{"compound": "an isolated pair of neutral Y and Zr atoms", "system": "lowest electronic state found, relative to the separate atoms", "method": "scalar-relativistic Hartree-Fock", "remark": "not checked against measurements", "energy relative to the separated atoms at R = 0.3 Å [eV]": 9673.3, "energy relative to the separated atoms at R = 0.35 Å [eV]": 6473.2, "energy relative to the separated atoms at R = 0.4 Å [eV]": 4566.5, "energy relative to the separated atoms at R = 0.45 Å [eV]": 3310.8, "energy relative to the separated atoms at R = 0.5 Å [eV]": 2361.3, "energy relative to the separated atoms at R = 0.6 Å [eV]": 1295.0}
{"compound": "an isolated pair of neutral Zn atoms", "system": "lowest electronic state found, relative to the separate atoms", "method": "scalar-relativistic LDA", "remark": "not checked against measurements", "energy relative to the separated atoms at R = 0.6 Å [eV]": 770.2, "energy relative to the separated atoms at R = 0.7 Å [eV]": 451.9, "energy relative to the separated atoms at R = 0.8 Å [eV]": 269.7, "energy relative to the separated atoms at R = 0.9 Å [eV]": 164.9, "energy relative to the separated atoms at R = 1 Å [eV]": 100.6, "energy relative to the separated atoms at R = 1.1 Å [eV]": 61.75}
{"compound": "isolated system of one neutral carbon atom and one neutral krypton atom", "system": "lowest-energy state found, with respect to the isolated atoms", "method": "scalar-relativistic r2SCAN", "remark": "not checked against measurements", "energy relative to the separated atoms at R = 0.125 Å [eV]": 10187.1, "energy relative to the separated atoms at R = 0.15 Å [eV]": 7341.8, "energy relative to the separated atoms at R = 0.2 Å [eV]": 4224.9, "energy relative to the separated atoms at R = 0.25 Å [eV]": 2711.9, "energy relative to the separated atoms at R = 0.3 Å [eV]": 1859.0, "energy relative to the separated atoms at R = 0.35 Å [eV]": 1288.4}
{"compound": "free pair of neutral lithium atoms", "system": "lowest-energy state found, with respect to the isolated atoms", "method": "scalar-relativistic ωB97M-V", "remark": "not checked against measurements", "energy relative to the separated atoms at R = 0.05 Å [eV]": 2024.3, "energy relative to the separated atoms at R = 0.07 Å [eV]": 1317.6, "energy relative to the separated atoms at R = 0.1 Å [eV]": 812.1, "energy relative to the separated atoms at R = 0.125 Å [eV]": 590.5, "energy relative to the separated atoms at R = 0.15 Å [eV]": 451.2, "energy relative to the separated atoms at R = 0.2 Å [eV]": 290.4}
{"compound": "isolated system of one neutral iron atom and one neutral strontium atom", "system": "lowest-energy state found, with respect to the isolated atoms", "method": "scalar-relativistic r2SCAN", "remark": "not checked against measurements", "energy relative to the separated atoms at R = 1.2 Å [eV]": 39.12, "energy relative to the separated atoms at R = 1.3 Å [eV]": 24.06, "energy relative to the separated atoms at R = 1.4 Å [eV]": 14.73, "energy relative to the separated atoms at R = 1.5 Å [eV]": 8.908, "energy relative to the separated atoms at R = 1.6 Å [eV]": 5.132, "energy relative to the separated atoms at R = 1.8 Å [eV]": 1.656}
{"compound": "isolated system of one neutral vanadium atom and one neutral bismuth atom", "system": "lowest-energy state found, with respect to the isolated atoms", "method": "scalar-relativistic ωB97M-V", "remark": "not checked against measurements; lacks spin-orbit coupling, which matters here", "energy relative to the separated atoms at R = 1.6 Å [eV]": 17.24, "energy relative to the separated atoms at R = 1.8 Å [eV]": 6.825, "energy relative to the separated atoms at R = 2 Å [eV]": 1.727, "energy relative to the separated atoms at R = 2.2 Å [eV]": -0.518, "energy relative to the separated atoms at R = 2.4 Å [eV]": -1.388}
{"compound": "isolated system of one neutral helium atom and one neutral magnesium atom", "system": "lowest-energy state found, with respect to the isolated atoms", "method": "scalar-relativistic CCSD(T)", "remark": "not checked against measurements", "energy relative to the separated atoms at R = 0.25 Å [eV]": 395.3, "energy relative to the separated atoms at R = 0.3 Å [eV]": 273.1, "energy relative to the separated atoms at R = 0.35 Å [eV]": 200.1, "energy relative to the separated atoms at R = 0.4 Å [eV]": 154.0, "energy relative to the separated atoms at R = 0.45 Å [eV]": 122.4, "energy relative to the separated atoms at R = 0.5 Å [eV]": 98.66}
{"compound": "isolated system of one neutral phosphorus atom and one neutral iron atom", "system": "lowest-energy state found, with respect to the isolated atoms", "method": "scalar-relativistic LDA", "remark": "not checked against measurements", "energy relative to the separated atoms at R = 0.2 Å [eV]": 7462.4, "energy relative to the separated atoms at R = 0.25 Å [eV]": 4750.1, "energy relative to the separated atoms at R = 0.3 Å [eV]": 3103.2, "energy relative to the separated atoms at R = 0.35 Å [eV]": 2101.6, "energy relative to the separated atoms at R = 0.4 Å [eV]": 1470.6, "energy relative to the separated atoms at R = 0.45 Å [eV]": 1054.9}
{"compound": "isolated system of one neutral krypton atom and one neutral tantalum atom", "system": "lowest-energy state found, with respect to the isolated atoms", "method": "scalar-relativistic Hartree-Fock", "remark": "not checked against measurements", "energy relative to the separated atoms at R = 0.35 Å [eV]": 8960.8, "energy relative to the separated atoms at R = 0.4 Å [eV]": 6125.0, "energy relative to the separated atoms at R = 0.45 Å [eV]": 4323.0, "energy relative to the separated atoms at R = 0.5 Å [eV]": 3104.4, "energy relative to the separated atoms at R = 0.6 Å [eV]": 1625.6, "energy relative to the separated atoms at R = 0.7 Å [eV]": 913.2}
{"compound": "an isolated pair of neutral Ar and Ta atoms", "system": "lowest electronic state found, relative to the separate atoms", "method": "scalar-relativistic r2SCAN", "remark": "not checked against measurements; lacks spin-orbit coupling, which matters here", "energy relative to the separated atoms at R = 2.8 Å [eV]": 0.172, "energy relative to the separated atoms at R = 3 Å [eV]": 0.102, "energy relative to the separated atoms at R = 3.25 Å [eV]": 0.052, "energy relative to the separated atoms at R = 3.5 Å [eV]": 0.023}
{"compound": "isolated system of one neutral argon atom and one neutral cobalt atom", "system": "lowest-energy state found, with respect to the isolated atoms", "method": "scalar-relativistic Hartree-Fock", "remark": "not checked against measurements", "energy relative to the separated atoms at R = 0.5 Å [eV]": 939.4, "energy relative to the separated atoms at R = 0.6 Å [eV]": 529.1, "energy relative to the separated atoms at R = 0.7 Å [eV]": 291.2, "energy relative to the separated atoms at R = 0.8 Å [eV]": 169.9, "energy relative to the separated atoms at R = 0.9 Å [eV]": 106.8, "energy relative to the separated atoms at R = 1 Å [eV]": 71.79}
{"compound": "isolated system of one neutral silver atom and one neutral barium atom", "system": "lowest-energy state found, with respect to the isolated atoms", "method": "scalar-relativistic LDA", "remark": "not checked against measurements", "energy relative to the separated atoms at R = 0.8 Å [eV]": 708.6, "energy relative to the separated atoms at R = 0.9 Å [eV]": 444.6, "energy relative to the separated atoms at R = 1 Å [eV]": 277.3, "energy relative to the separated atoms at R = 1.1 Å [eV]": 174.0, "energy relative to the separated atoms at R = 1.2 Å [eV]": 110.8, "energy relative to the separated atoms at R = 1.3 Å [eV]": 71.44}
{"compound": "isolated system of one neutral cesium atom and one neutral gold atom", "system": "lowest-energy state found, with respect to the isolated atoms", "method": "scalar-relativistic CCSD(T)", "remark": "not checked against measurements", "energy relative to the separated atoms at R = 1.8 Å [eV]": 10.67, "energy relative to the separated atoms at R = 2 Å [eV]": 3.573, "energy relative to the separated atoms at R = 2.2 Å [eV]": 0.263, "energy relative to the separated atoms at R = 2.4 Å [eV]": -1.361}
{"compound": "isolated system of one neutral potassium atom and one neutral rhodium atom", "system": "lowest-energy state found, with respect to the isolated atoms", "method": "scalar-relativistic LDA", "remark": "not checked against measurements", "energy relative to the separated atoms at R = 1.2 Å [eV]": 40.68, "energy relative to the separated atoms at R = 1.3 Å [eV]": 24.43, "energy relative to the separated atoms at R = 1.4 Å [eV]": 13.92, "energy relative to the separated atoms at R = 1.5 Å [eV]": 7.197, "energy relative to the separated atoms at R = 1.6 Å [eV]": 3.007, "energy relative to the separated atoms at R = 1.8 Å [eV]": -0.910}
{"compound": "isolated system of one neutral aluminum atom and one neutral silicon atom", "system": "lowest-energy state found, with respect to the isolated atoms", "method": "scalar-relativistic CCSD(T)", "remark": "not checked against measurements", "energy relative to the separated atoms at R = 1.5 Å [eV]": 7.446, "energy relative to the separated atoms at R = 1.6 Å [eV]": 4.323, "energy relative to the separated atoms at R = 1.8 Å [eV]": 0.571, "energy relative to the separated atoms at R = 2 Å [eV]": -1.344, "energy relative to the separated atoms at R = 2.2 Å [eV]": -2.223}
{"compound": "an isolated pair of neutral H and Br atoms", "system": "lowest electronic state found, relative to the separate atoms", "method": "scalar-relativistic ωB97M-V", "remark": "not checked against measurements", "energy relative to the separated atoms at R = 0.6 Å [eV]": 47.77, "energy relative to the separated atoms at R = 0.7 Å [eV]": 26.32, "energy relative to the separated atoms at R = 0.8 Å [eV]": 13.37, "energy relative to the separated atoms at R = 0.9 Å [eV]": 5.599, "energy relative to the separated atoms at R = 1 Å [eV]": 1.001, "energy relative to the separated atoms at R = 1.1 Å [eV]": -1.642}
{"compound": "isolated system of one neutral boron atom and one neutral palladium atom", "system": "lowest-energy state found, with respect to the isolated atoms", "method": "scalar-relativistic ωB97M-V", "remark": "not checked against measurements", "energy relative to the separated atoms at R = 0.125 Å [eV]": 10507.3, "energy relative to the separated atoms at R = 0.15 Å [eV]": 7618.7, "energy relative to the separated atoms at R = 0.2 Å [eV]": 4503.8, "energy relative to the separated atoms at R = 0.25 Å [eV]": 2873.0, "energy relative to the separated atoms at R = 0.3 Å [eV]": 1890.6, "energy relative to the separated atoms at R = 0.35 Å [eV]": 1284.5}
{"compound": "an isolated pair of neutral P and La atoms", "system": "lowest electronic state found, relative to the separate atoms", "method": "scalar-relativistic r2SCAN", "remark": "not checked against measurements; r2SCAN's free La atom has a configuration that isn't the lowest in CCSD(T)", "energy relative to the separated atoms at R = 1 Å [eV]": 154.3, "energy relative to the separated atoms at R = 1.1 Å [eV]": 105.1, "energy relative to the separated atoms at R = 1.2 Å [eV]": 70.60, "energy relative to the separated atoms at R = 1.3 Å [eV]": 46.37, "energy relative to the separated atoms at R = 1.4 Å [eV]": 29.60, "energy relative to the separated atoms at R = 1.5 Å [eV]": 18.30}
{"compound": "isolated system of one neutral copper atom and one neutral molybdenum atom", "system": "lowest-energy state found, with respect to the isolated atoms", "method": "scalar-relativistic r2SCAN", "remark": "not checked against measurements", "energy relative to the separated atoms at R = 0.3 Å [eV]": 7823.1, "energy relative to the separated atoms at R = 0.35 Å [eV]": 5257.5, "energy relative to the separated atoms at R = 0.4 Å [eV]": 3648.7, "energy relative to the separated atoms at R = 0.45 Å [eV]": 2598.3, "energy relative to the separated atoms at R = 0.5 Å [eV]": 1906.7, "energy relative to the separated atoms at R = 0.6 Å [eV]": 1032.4}
{"compound": "isolated system of one neutral carbon atom and one neutral thallium atom", "system": "lowest-energy state found, with respect to the isolated atoms", "method": "scalar-relativistic LDA", "remark": "not checked against measurements; lacks spin-orbit coupling, which matters here", "energy relative to the separated atoms at R = 1.4 Å [eV]": 6.098, "energy relative to the separated atoms at R = 1.5 Å [eV]": 2.493, "energy relative to the separated atoms at R = 1.6 Å [eV]": 0.255, "energy relative to the separated atoms at R = 1.8 Å [eV]": -2.150, "energy relative to the separated atoms at R = 2 Å [eV]": -3.270}
{"compound": "isolated system of one neutral iron atom and one neutral selenium atom", "system": "lowest-energy state found, with respect to the isolated atoms", "method": "scalar-relativistic Hartree-Fock", "remark": "not checked against measurements", "energy relative to the separated atoms at R = 0.25 Å [eV]": 9209.1, "energy relative to the separated atoms at R = 0.3 Å [eV]": 6031.8, "energy relative to the separated atoms at R = 0.35 Å [eV]": 4106.1, "energy relative to the separated atoms at R = 0.4 Å [eV]": 2775.5, "energy relative to the separated atoms at R = 0.45 Å [eV]": 1939.8, "energy relative to the separated atoms at R = 0.5 Å [eV]": 1404.2}
{"compound": "isolated system of one neutral sulfur atom and one neutral cobalt atom", "system": "lowest-energy state found, with respect to the isolated atoms", "method": "scalar-relativistic PBE0", "remark": "not checked against measurements", "energy relative to the separated atoms at R = 0.2 Å [eV]": 8239.2, "energy relative to the separated atoms at R = 0.25 Å [eV]": 5183.3, "energy relative to the separated atoms at R = 0.3 Å [eV]": 3387.0, "energy relative to the separated atoms at R = 0.35 Å [eV]": 2290.8, "energy relative to the separated atoms at R = 0.4 Å [eV]": 1589.7, "energy relative to the separated atoms at R = 0.45 Å [eV]": 1134.5}
{"compound": "isolated system of one neutral nitrogen atom and one neutral ruthenium atom", "system": "lowest-energy state found, with respect to the isolated atoms", "method": "scalar-relativistic ωB97M-V", "remark": "not checked against measurements", "energy relative to the separated atoms at R = 0.15 Å [eV]": 10108.2, "energy relative to the separated atoms at R = 0.2 Å [eV]": 5948.3, "energy relative to the separated atoms at R = 0.25 Å [eV]": 3741.7, "energy relative to the separated atoms at R = 0.3 Å [eV]": 2444.6, "energy relative to the separated atoms at R = 0.35 Å [eV]": 1658.3, "energy relative to the separated atoms at R = 0.4 Å [eV]": 1166.4}
{"compound": "an isolated pair of neutral Li and Ir atoms", "system": "lowest electronic state found, relative to the separate atoms", "method": "scalar-relativistic PBE0", "remark": "not checked against measurements; lacks spin-orbit coupling, which matters here", "energy relative to the separated atoms at R = 1.3 Å [eV]": 6.075, "energy relative to the separated atoms at R = 1.4 Å [eV]": 3.477, "energy relative to the separated atoms at R = 1.5 Å [eV]": 1.780, "energy relative to the separated atoms at R = 1.6 Å [eV]": 0.588, "energy relative to the separated atoms at R = 1.8 Å [eV]": -1.087, "energy relative to the separated atoms at R = 2 Å [eV]": -1.965}
{"compound": "isolated system of one neutral vanadium atom and one neutral indium atom", "system": "lowest-energy state found, with respect to the isolated atoms", "method": "scalar-relativistic MP2", "remark": "not checked against measurements", "energy relative to the separated atoms at R = 0.3 Å [eV]": 7404.8, "energy relative to the separated atoms at R = 0.35 Å [eV]": 4984.8, "energy relative to the separated atoms at R = 0.4 Å [eV]": 3487.3, "energy relative to the separated atoms at R = 0.45 Å [eV]": 2519.6, "energy relative to the separated atoms at R = 0.5 Å [eV]": 1871.3, "energy relative to the separated atoms at R = 0.6 Å [eV]": 1036.4}
{"compound": "isolated system of one neutral selenium atom and one neutral tantalum atom", "system": "lowest-energy state found, with respect to the isolated atoms", "method": "scalar-relativistic CCSD(T)", "remark": "not checked against measurements", "energy relative to the separated atoms at R = 0.6 Å [eV]": 1537.2, "energy relative to the separated atoms at R = 0.7 Å [eV]": 847.0, "energy relative to the separated atoms at R = 0.8 Å [eV]": 498.0, "energy relative to the separated atoms at R = 0.9 Å [eV]": 306.1}
{"compound": "isolated system of one neutral zinc atom and one neutral cadmium atom", "system": "lowest-energy state found, with respect to the isolated atoms", "method": "scalar-relativistic PBE0", "remark": "not checked against measurements; the basis may hold a barely bound electron too tightly", "energy relative to the separated atoms at R = 0.3 Å [eV]": 8963.2}
{"compound": "an isolated pair of neutral Zr and La atoms", "system": "lowest electronic state found, relative to the separate atoms", "method": "scalar-relativistic Hartree-Fock", "remark": "not checked against measurements", "energy relative to the separated atoms at R = 0.8 Å [eV]": 643.7, "energy relative to the separated atoms at R = 0.9 Å [eV]": 415.4, "energy relative to the separated atoms at R = 1 Å [eV]": 276.9, "energy relative to the separated atoms at R = 1.1 Å [eV]": 187.1, "energy relative to the separated atoms at R = 1.2 Å [eV]": 126.7, "energy relative to the separated atoms at R = 1.3 Å [eV]": 85.93}
{"compound": "isolated system of one neutral arsenic atom and one neutral rhenium atom", "system": "lowest-energy state found, with respect to the isolated atoms", "method": "scalar-relativistic CCSD(T)", "remark": "not checked against measurements; lacks spin-orbit coupling, which matters here", "energy relative to the separated atoms at R = 1.6 Å [eV]": 10.35, "energy relative to the separated atoms at R = 1.8 Å [eV]": 1.563, "energy relative to the separated atoms at R = 2 Å [eV]": -1.533, "energy relative to the separated atoms at R = 2.2 Å [eV]": -2.135}
{"compound": "isolated system of one neutral boron atom and one neutral krypton atom", "system": "lowest-energy state found, with respect to the isolated atoms", "method": "scalar-relativistic r2SCAN", "remark": "not checked against measurements", "energy relative to the separated atoms at R = 0.4 Å [eV]": 787.3, "energy relative to the separated atoms at R = 0.45 Å [eV]": 571.7, "energy relative to the separated atoms at R = 0.5 Å [eV]": 424.5, "energy relative to the separated atoms at R = 0.6 Å [eV]": 250.3, "energy relative to the separated atoms at R = 0.7 Å [eV]": 158.8, "energy relative to the separated atoms at R = 0.8 Å [eV]": 104.5}
{"compound": "an isolated pair of neutral I and Ba atoms", "system": "lowest electronic state found, relative to the separate atoms", "method": "scalar-relativistic Hartree-Fock", "remark": "not checked against measurements", "energy relative to the separated atoms at R = 1.4 Å [eV]": 90.63, "energy relative to the separated atoms at R = 1.5 Å [eV]": 66.10, "energy relative to the separated atoms at R = 1.6 Å [eV]": 48.70, "energy relative to the separated atoms at R = 1.8 Å [eV]": 25.75, "energy relative to the separated atoms at R = 2 Å [eV]": 12.35, "energy relative to the separated atoms at R = 2.2 Å [eV]": 4.938}
{"compound": "isolated system of one neutral magnesium atom and one neutral zinc atom", "system": "lowest-energy state found, with respect to the isolated atoms", "method": "scalar-relativistic ωB97M-V", "remark": "not checked against measurements", "energy relative to the separated atoms at R = 1.8 Å [eV]": 4.390, "energy relative to the separated atoms at R = 2 Å [eV]": 2.446, "energy relative to the separated atoms at R = 2.2 Å [eV]": 1.343, "energy relative to the separated atoms at R = 2.4 Å [eV]": 0.720, "energy relative to the separated atoms at R = 2.6 Å [eV]": 0.371, "energy relative to the separated atoms at R = 2.8 Å [eV]": 0.176}